Crystal & Space group & Functional & Work function [eV] \\
\hline
orthorhombic Pd6 Se1(0 1 0) surface & Pnma & r²SCAN & 4.81 \\